Calculated properties

| Compound | Symmetry | Functional | Result |
|---|---|---|---|
| LaRhCuSi2 | I-4m2 | r²SCAN | interband ε2 (0.5 eV) 64; interband ε2 (0.75 eV) 46; interband ε2 (1 eV) 26; interband ε2 (1.25 eV) 16; interband ε2 (1.5 eV) 13; interband ε2 (2 eV) 9.0 |
| SrAgGa2Ge | Imm2 | r²SCAN | interband ε2 (3 eV) 15; interband ε2 (5 eV) 5.6 |
| Sr2Cu4InSn3 | P-4m2 | r²SCAN | interband ε2 (0.5 eV) 47; interband ε2 (0.75 eV) 31; interband ε2 (1 eV) 19; interband ε2 (1.25 eV) 18; interband ε2 (1.5 eV) 16; interband ε2 (2 eV) 12 |
| Pt3Al2 | I4/mmm | r²SCAN | interband ε2 (3 eV) 9.1; interband ε2 (5 eV) 6.6 |
| PdAuTe4 | P2/m | r2SCAN+rVV10 | interband ε2 (0.5 eV) 68; interband ε2 (0.75 eV) 62; interband ε2 (1 eV) 45; interband ε2 (1.25 eV) 39; interband ε2 (1.5 eV) 36; interband ε2 (2 eV) 23 |
| Co2VGe | Fm-3m | r²SCAN | interband ε2 (0.5 eV) 17; interband ε2 (0.75 eV) 14; interband ε2 (1 eV) 13; interband ε2 (1.25 eV) 11; interband ε2 (1.5 eV) 11; interband ε2 (2 eV) 13 |
| Pd6Ag2Au | Fmmm | r²SCAN | interband ε2 (3 eV) 9.9; interband ε2 (5 eV) 4.9 |
| Ba2CoIr | R3m | r2SCAN+rVV10 | interband ε2 (3 eV) 13; interband ε2 (5 eV) 4.1 |
| Mg2Pd4Cu2B | I4/mmm | r²SCAN | interband ε2 (3 eV) 10; interband ε2 (5 eV) 5.4 |
| Sc6GeSe3S2 | C2/m | r²SCAN | interband ε2 (0.5 eV) 15; interband ε2 (0.75 eV) 6.5; interband ε2 (1 eV) 16; interband ε2 (1.25 eV) 7.5; interband ε2 (1.5 eV) 4.9; interband ε2 (2 eV) 5.4 |
| Pd15Sn4Sb | P4/mmm | r²SCAN | interband ε2 (0.5 eV) 35; interband ε2 (0.75 eV) 37; interband ε2 (1 eV) 45; interband ε2 (1.25 eV) 61; interband ε2 (1.5 eV) 49; interband ε2 (2 eV) 33 |
| Y2CuAg3 | P4mm | r²SCAN | interband ε2 (0.5 eV) 15; interband ε2 (0.75 eV) 10; interband ε2 (1 eV) 13; interband ε2 (1.25 eV) 19; interband ε2 (1.5 eV) 18; interband ε2 (2 eV) 17 |
| Nb2RhPd6 | C2/m | r²SCAN | interband ε2 (0.5 eV) 86; interband ε2 (0.75 eV) 55; interband ε2 (1 eV) 47; interband ε2 (1.25 eV) 44; interband ε2 (1.5 eV) 38; interband ε2 (2 eV) 31 |
| In4I4Br | C2/m | r2SCAN+rVV10 | interband ε2 (0.5 eV) 14; interband ε2 (0.75 eV) 8.5; interband ε2 (1 eV) 2.5; interband ε2 (1.25 eV) 0.75; interband ε2 (1.5 eV) 0.28; interband ε2 (2 eV) 0.66 |
| LaYGe2 | Amm2 | r²SCAN | interband ε2 (3 eV) 14; interband ε2 (5 eV) 8.5 |
| CaLa2Zn | P4/mmm | r²SCAN | interband ε2 (0.5 eV) 61; interband ε2 (0.75 eV) 49; interband ε2 (1 eV) 37; interband ε2 (1.25 eV) 28; interband ε2 (1.5 eV) 25; interband ε2 (2 eV) 14 |
| TiNb7 | I4/mmm | r²SCAN | interband ε2 (0.5 eV) 118; interband ε2 (0.75 eV) 33; interband ε2 (1 eV) 20; interband ε2 (1.25 eV) 17; interband ε2 (1.5 eV) 15; interband ε2 (2 eV) 15 |
| NbRhIn | Immm | r²SCAN | interband ε2 (3 eV) 17; interband ε2 (5 eV) 11 |
| Pd5SnBi | P4/mmm | r²SCAN | interband ε2 (3 eV) 9.7; interband ε2 (5 eV) 6.4 |
| FrAuSn2 | Cmcm | r²SCAN | interband ε2 (3 eV) 14; interband ε2 (5 eV) 4.0 |
| Y4Ag3Ga | R-3m | r²SCAN | interband ε2 (3 eV) 11; interband ε2 (5 eV) 4.7 |
| BaSrPt2Ga4 | Amm2 | r²SCAN | interband ε2 (3 eV) 8.7; interband ε2 (5 eV) 5.3 |
| LaIrCN | P4/nmm | r²SCAN | interband ε2 (0.5 eV) 4.6; interband ε2 (0.75 eV) 4.9; interband ε2 (1 eV) 5.5; interband ε2 (1.25 eV) 4.7; interband ε2 (1.5 eV) 4.3; interband ε2 (2 eV) 4.4 |
| ZrIrB4 | Pbam | r²SCAN | interband ε2 (0.5 eV) 74; interband ε2 (0.75 eV) 55; interband ε2 (1 eV) 37; interband ε2 (1.25 eV) 32; interband ε2 (1.5 eV) 24; interband ε2 (2 eV) 16 |
| Ba2Mg6Sn3 | P-62m | r²SCAN | interband ε2 (0.5 eV) 21; interband ε2 (0.75 eV) 18; interband ε2 (1 eV) 11; interband ε2 (1.25 eV) 15; interband ε2 (1.5 eV) 19; interband ε2 (2 eV) 23 |
| titanium(III) phosphide | P6_3/mmc | r²SCAN | interband ε2 (0.5 eV) 41; interband ε2 (0.75 eV) 41; interband ε2 (1 eV) 33; interband ε2 (1.25 eV) 31; interband ε2 (1.5 eV) 33; interband ε2 (2 eV) 17 |
| NiPt2 | I4/mmm | r²SCAN | interband ε2 (3 eV) 12; interband ε2 (5 eV) 5.2 |
| Fe4Au | I4/m | r²SCAN | interband ε2 (3 eV) 14; interband ε2 (5 eV) 5.2 |
| Sc2FePtC | P4/mmm | r²SCAN | interband ε2 (3 eV) 11; interband ε2 (5 eV) 8.1 |
| Ga3Al13 | Amm2 | r²SCAN | interband ε2 (3 eV) 6.5; interband ε2 (5 eV) 1.3 |
| ScHfSb2 | R-3m | r²SCAN | interband ε2 (3 eV) 14; interband ε2 (5 eV) 9.4 |
| Pd4Au5Ga | C2/m | r²SCAN | interband ε2 (0.5 eV) 46; interband ε2 (0.75 eV) 27; interband ε2 (1 eV) 33; interband ε2 (1.25 eV) 34; interband ε2 (1.5 eV) 24; interband ε2 (2 eV) 16 |